DFT results

zinc blende GaAs, Mn dopant on a Ga site (Mn_Ga), charge -1, spin 5/2, about Td symmetry, nucleus: As with 4 Ga at 2.45 to 2.46 Å, 10.13 Å from the atom with the most spin, mean of 12 alike
functional: HSE06
C_Q(⁷⁵As): -3.28 MHz
asymmetry parameter of the electric-field-gradient (EFG) tensor: 0.23
net unpaired spin inside the atomic Voronoi polyhedron: 0.001 electrons

amorphous InGaZn4O7 capped with amorphous Al2O3, O atom (bonded to 3 Al at 1.88 to 1.95 Å and 1 Zn at 2.22 Å; 5.1 Å from the defect's centre; 0.6 Å into the amorphous Al2O3 from the interface) at an O vacancy (charge 0; 1.0 Å into the amorphous InGaZn4O7 from the interface) in a stack
functional: r2SCAN ΔSCF on HSE06 geometries
remark: atoms' shifts narrowly missed their lab check; one small model of the interface; includes a wider rearrangement of the stack; atoms move off their sites
oxygen 1s binding energy minus its average over the interior of the amorphous Al2O3 lacking the defect: 1.49 eV

gas-phase protolysis RuCp2 + CH3CH2OH → Ru(CH3CH2O)Cp + CpH
functional: transition-state theory with Eckart tunneling on ωB97M-V//ωB97X-D3(BJ)
remark: this method missed its lab check on rates
log10 of the per-collision reaction probability at 100 °C in the high-pressure limit: -33.6
log10 of the per-collision reaction probability at 200 °C in the high-pressure limit: -27.4
log10 of the per-collision reaction probability at 300 °C in the high-pressure limit: -23.4
log10 of the per-collision reaction probability at 400 °C in the high-pressure limit: -20.6

the gas-phase dissociative ionization e⁻ + Sn(tBu)(NMe2)3 → Sn(tBu)(NMe2)2 + NMe2⁺ (rearranged) + 2 e⁻
functional: r2SCAN-D4//ωB97X-D3(BJ)
remark: not checked against measurements
0 K thermochemical threshold energy: 8.01 eV

bare InAs(110) surface, etch step COF2(g) → COF (on 1 As) + F (on 1 In) (COF2 breaking its C-F bond), lateral cell area of 1.57 nm²
functional: HSE06-D3(BJ)//r2SCAN+rVV10
remark: not checked against measurements; a higher saddle may lie on the way; the path starts from an adduct; the saddle covers only a later part of the step
intrinsic barrier from the adsorbed state: 0.67 eV
saddle-point energy relative to the separated reactants: 0.23 eV
overall barrier (largest rise from any state to a later one): 0.67 eV

cubic MgO (Fm-3m), Nb dopant on a Mg site (Nb_Mg), charge +3, atom: Mg with 6 O at 2.02 to 2.19 Å, 3.1 Å from the defect
functional: PBEsol ΔSCF on r2SCAN geometries
remark: such values missed their lab check, which had only other elements; the frozen core may make Mg's shifts 10 to 20% too large
Mg 2p binding energy shift with respect to the pristine bulk: 1.27 eV

indium zinc oxide (amorphous, 2 In per 1 Zn), In atom (neighbours O at 2.06, 2.06, 2.19 and 2.20 Å; nearest metal Zn at 2.73 Å; 1.78 Å from the defect) with the most spin in its sphere at an O vacancy with one H 2.6 Å away (charge 0; as H on metal; the missing O was bonded to 3 In and 1 Zn; the metals nearest to the vacant site are In at 1.8 Å, Zn at 1.9 Å, In at 2.2 Å, In at 2.7 Å and In at 3.4 Å)
functional: HSE06 on r2SCAN geometries
remark: a learned potential made the glass; the structure isn't a minimum in HSE06; it may ionize in a larger cell; this form is never the stable one in HSE06
integrated s spin density within the atom's PAW sphere: 0.074 electrons
p-orbital spin population in the atom's PAW sphere: 0.086 electrons
local d spin magnetization in the PAW sphere: 0.015 electrons

bare GaN(10-10) surface, ordered monolayer of the carboxylic acid C7H5F9O2 (R-COOH → RCOO* + H*, R = 1H,1H,2H,2H-perfluorohexyl, H* on a surface anion), areal density 2.03 nm⁻², 1-molecule supercell
functional: r2SCAN+rVV10 on rev-vdW-DF2 geometries
remark: not checked against measurements
per-molecule reaction energy ΔE_r (from the uncoated surface and gaseous reactant, ΔE_r < 0 favorable): -4.38 eV

free-standing graphene with a four-atom hole (one C and its three neighbours) whose 6 rim atoms each carry one H, sheet cell of 74 atoms, periodically repeated
functional: r2SCAN+rVV10
total spin magnetic moment: 2 μ_B
radius of the widest straight channel through the sheet (to the nuclei): 1.65 Å
out-of-plane buckling: 1.88 Å
largest displacement of an atom as the defect relaxes: 1.59 Å

hexagonal AlV2C (P6_3/mmc), O bound to the C vacancy, O coordinated by 6 V
functional: r²SCAN
q_Bader(O): -1.36 e
O Bader volume: 8.6 Å3

polar Pca2₁ phase of ZrO2 with 6.25 cat.% Ta and N on 3.12% of anion sites, cell relaxed to zero stress, single Zr30Ta2O62N2 SQS, all units switched together via the tetragonal structure
functional: r2SCAN+rVV10
V/N_cation at the transition state: 33.87 Å3
calculated bandgap (at the transition state): 4.02 eV

amorphous oxide with a metal composition of In:Ga:Zn = 2:3:1, O atom (bonded to 1 In and 2 Ga; 3.24 Å from the defect) at interstitial H (charge -1; as a hydroxyl; nearest metals Ga at 2.5 Å, In at 2.6 Å, In at 2.7 Å, In at 3.0 Å and In at 3.2 Å)
functional: LAK on r2SCAN geometries
remark: such values missed their lab check; a learned potential made the glass; it may ionize in a larger cell; metals trap two of the electrons, and in HSE06 such forms are almost never as stable as charge +1
¹⁷O NMR quadrupolar coupling parameter C_Q: 4.63 MHz

baddeleyite (ZrO2), Ca dopant on a Zr site next to a N dopant on an O site (Ca_Zr–N_O), charge +3, at a 3-fold site of O, C1 symmetry, local vibrational mode: the 2nd highest of 3, mainly a stretch of O-N
functional: r²SCAN
remark: its lab check passed, but had no case like this; the structure may be metastable in r2SCAN
isotopic shift in harmonic frequency on replacing the defect's ¹⁴N with ¹⁵N: -24.8 1/cm
harmonic wavenumber shift Δν for ¹⁸O-for-¹⁶O substitution at one oxygen atom 1.28 Å from the defect's nitrogen: -22.5 1/cm

indium gallium oxide (amorphous, 1 In per 2 Ga), Ga atom (bonded to 5 O; 3.93 Å from the defect) at interstitial H (charge -1; as a hydroxyl; nearest metals Ga at 2.4 Å, Ga at 2.5 Å, Ga at 2.8 Å, In at 2.9 Å and In at 3.2 Å)
functional: r²SCAN
remark: not checked against measurements; a learned potential made the glass; metals trap two of the electrons, and in HSE06 such forms are almost never as stable as charge +1; includes a lasting rearrangement of the glass; without the cell's charged background, about 0.2 eV higher per unit of positive charge; with the core hole its sign may differ
initial-state Ga 1s binding energy relative to the average for gallium in the defect-free film: -0.28 eV
initial-state Ga 1s core-level binding energy shift relative to the same atom in the defect-free structure: 0.17 eV

cubic CoSi2 (Fm-3m), Bi dopant on a Si site (Bi_Si)
functional: r²SCAN
remark: not checked against measurements
Bi impurity formation energy, referenced to bulk Bi and bulk Si: 3.46 eV

near-interface V_O in a ZrO2/SiO2/Si(001) heterostructure, d = 2.3 Å into a-SiO2 from the second SiO2–ZrO2 interface (#3), 2 Si nearest neighbours
functional: r²SCAN
remark: one site in one model; a metastable level in HSE06; includes a wider rearrangement of the stack; not converged with the cell's size; the same calculation in HSE06 missed its lab check
trap energy E_T − E_V for the +2/+1 transition, referenced to the Si valence band: 0.44 eV

otherwise H-terminated Si(001)-(2×1) with rebonded SB steps, reaction Br* + H* → HBr(g) (recombinative desorption) at two neighbouring rebonded atoms at a step's foot (Si-Br and Ge-H), 4.73 nm² slab cell
functional: HSE06-D3(BJ)//r2SCAN+rVV10
remark: not checked against measurements
reaction energy to the separated products: 2.98 eV

AlAs:Se (F-43m, [Se] = 1.4×10²¹ cm⁻³, 6.25% of the As sublattice), without spin-orbit coupling, periodic arrangement of neutral dopant atoms, undoped bulk r2SCAN cell dimensions
functional: TASK on r2SCAN geometries
remark: not checked against measurements
E_F − E_C (rigid-band approximation, undoped host at the same electron concentration): 0.521 eV
g(E_F) of the undoped host in the rigid-band model at equal electron concentration: 4.7e+21 per eV per cm³

antipolar orthorhombic (Pbca) HfO2 with Ca on 3.12% of the cation sites and Nb on 6.25% of the cation sites, stress-free, one quasi-random Hf29Nb2CaO64 cell
functional: r²SCAN
remark: not checked against measurements
relative energy (polar Pca2_1 phase = 0): -15.7 meV per formula unit

alpha-Al2O3 (R-3c), C on Al's site next to Si on Al's site, charge +1, spin 1/2, about C3 symmetry, nucleus: Al with 6 O at 1.80 to 2.14 Å, 3.12 Å from the atom with the most spin, mean of 3 alike
functional: PBEsol on HSE06 geometries
remark: the isotropic part lacks core polarization
²⁷Al isotropic hyperfine coupling constant: 21.8 MHz
²⁷Al dipolar hyperfine coupling b (A_∥ = a_iso + 2b): 1.64 MHz

amorphous InGaZnO4 with a surface OH density of 6.9 nm⁻², C atom (bonded to N and 3 C; C-N 1.52 Å, C-C 1.53 Å) of intact adsorbed SiH2(NHtBu)2, surface coverage 0.43 nm⁻²
functional: HSE06 ΔSCF on r2SCAN+rVV10 geometries
remark: its lab check passed, but had no case like this; one small patch, and a learned potential made the glass; the surface is metastable, as it has a lower form; a bond of the surface opens
C 1s core ionization energy (relative to the vacuum level of the surface with no adsorbate, calibrated using one experimental peak): 291.06 eV

(110)-oriented silicon in which every top surface atom carries one H atom, etch step (*Si)Si(OH)3 + H2O2(g) → *Si(OH) + Si(OH)4(g) (H2O2 breaking the last Si-Si back bond; once the site has reacted with 2 H2O), periodic slab with a lateral area of 1.25 nm²
functional: r2SCAN+rVV10
remark: this method missed its lab check on barriers; a lower path may exist
ΔE‡ relative to the adsorbed reactants: 1.06 eV
saddle-point energy relative to the separated-reactant asymptote: 0.50 eV

gallium zinc oxide (amorphous, 1 Ga per 5 Zn), O atom (bonded to 1 Ga and 2 Zn; 1.65 Å from the defect) at interstitial H (charge -1; as a hydroxyl; nearest metals Zn at 2.3 Å, Zn at 2.4 Å, Zn at 2.5 Å, Ga at 2.5 Å and Zn at 2.7 Å)
functional: r²SCAN
remark: not checked against measurements; a learned potential made the glass; metals trap two of the electrons, and in HSE06 such forms are almost never as stable as charge +1; includes a lasting rearrangement of the glass; without the cell's charged background, about 0.2 eV higher per unit of positive charge; with the core hole its sign may differ
initial-state O 1s binding energy relative to the average for oxygen in the defect-free film: 0.00 eV
initial-state O 1s core-level binding energy shift relative to the same atom in the defect-free structure: 0.52 eV

cubic ordered AlSb0.125As0.875 (F-43m), Se dopant on a Sb site (Se_Sb), ordered alloy, chemical potentials referenced to the elemental phases
functional: rev-vdW-DF2 with HSE06 band edges
remark: not checked against measurements
ΔH_f (E_F = E_VBM + E_g/2): -1.51 eV
energetically most favorable charge state, Fermi level halfway between VBM and CBM: 1 e